DFT results

Task: estimate the DFT-LDA result for triclinic MoWO6 (#2) (remark: doubtful: it includes the strain energy of another functional's geometry).
Answer: E_mix (ref. WO3 and MoO3, both P21/c) 5.615 meV per atom